Computed values

LDA predicts that Te4As3PI4 [P3m1] (+2.4% uniaxial strain along [1-100]) has a strain energy per atom of 3.064 meV atom⁻¹ and an axial stress under uniaxial loading (tensile positive) of 1.424 GPa.
PBEsol gives Mg7S2Se3Te2 [R3m] an average volume per atom of 26.9 Å³/atom.
MS2 predicts that the Ta-W compound TaW$_7$ [P4/mmm, No. 123] (remark: doubtful: it includes the strain energy of another functional's geometry) has a heat of formation of -0.05 eV/atom.
MACE-MPA-0 (machine-learned potential) predicts that MoCo5 [Cmmm] (on the lattice of MoPd5) (remark: without LO-TO splitting) has a highest phonon wavenumber at q = 0 (without LO–TO splitting) of 111 cm^-1.
HISS gives SSc$_2$Se [R-3m, No. 166] a DOS near E$_F$ (about ±0.2 eV) of 0.350 states/eV per atom and an average electron speed at the Fermi level of 5.000 10⁵ m/s.
r2SCAN gives GaIn$_3$PSb$_3$ [R3m, No. 160] (pressure: 2 GPa) (remark: without LO-TO splitting) a highest phonon wavenumber at q = 0 (without LO–TO splitting) of 314 cm^-1.
SevenNet-l3i5 (machine-learned potential) gives the niobium nickel silicide NbNi$_6$Si [P-6m2, No. 187] a bulk modulus of 224 GPa.
HSE06 gives Sr2PdPt [R3m] (on the lattice of Sr2PdCu) a DOS near E$_F$ (about ±0.2 eV) of 0.555 states/eV per atom and an average electron speed at the Fermi level of 2.829 10⁵ m/s.